DFT results

We ran DFT-r2SCAN on trigonal GaB<sub>2</sub>P<sub>3</sub> (P3m1, trigonal) ((0001) biaxial strain, ε = -1.6%) and found that its lowest zone-centre optic mode frequency (negative when imaginary) is 112.9 cm⁻¹.

We ran PET-MAD-S 1.6 (machine-learned potential) on Ti2ZnN (P63/mmc) and found that its lowest zone-centre optic mode frequency (negative when imaginary) is 80.50 cm⁻¹.

When tetragonal AgCuZnPbSe<sub>4</sub> (I-4, tetragonal) is calculated with PET-OMat-S (machine-learned potential), the lowest zone-centre optic mode frequency (negative when imaginary) is 44.57 cm⁻¹.

We ran MACE-MPA-0 (machine-learned potential) on monoclinic Ga<sub>3</sub>AlAsSb<sub>3</sub> (Cm, monoclinic) and found that its lowest zone-centre optic mode frequency (negative when imaginary) is 49.87 cm⁻¹.